DFT results

At the RPA@PBEsol level, FeSi2 (P4/mmm) (remark: doubtful: it includes the strain energy of another functional's geometry) shows a formation energy of -0.3 eV per atom. Experimentally, FeSi2 (P4/mmm) has a formation enthalpy of -77.8 kJ/mol (tetragonal).
At the r2SCAN meta-GGA level, ZrNb$_{2}$C$_{3}$ (Immm, #71) shows a formation energy of -0.8 eV per atom.
At the MS0 level, Cu$_{3}$As$_{2}$O$_{8}$ (P-1, #2) (remark: not the ground state; doubtful: it includes the strain energy of another functional's geometry) shows a formation energy of -1.1 eV per atom. In the lab, Cu3As2O8 (P21/c) shows a formation enthalpy of -1522.6 kJ/mol, or -1.2139 eV/atom (298 K).
According to HSE06 hybrid DFT, InZnTiNb (P4mm, #99) has a formation energy of -0.1 eV per atom.